Simulation summary

optB88-vdW run on MnGaB in Cmmm, orthorhombic, (1 1 0)-oriented surface, 11.1 Å film (remark: doubtful: it includes the strain energy of another functional's geometry) finished: surface energy = 2.17 J/m2